Simulation summary

r2SCAN+rVV10 run on Fm-3m Pt(111) on P63/mmc Ti3SiC2(0001) finished: ideal work of separation = 6.10 J m-2, shortest nearest-neighbor distance across the interface = 2.47 Å, Φ(Pt) − Φ(Ti3SiC2) = 0.982 eV
a dielectric-dependent hybrid + spin-orbit coupling run on Sr0.5Pb0.5TiO3/SrHfO3 heterojunction grown on KTaO3(001) (remark: this method failed a lab check: barrier for electrons) finished: conduction band offset E_c(SrHfO3) − E_c(Sr0.5Pb0.5TiO3) = 2.29 eV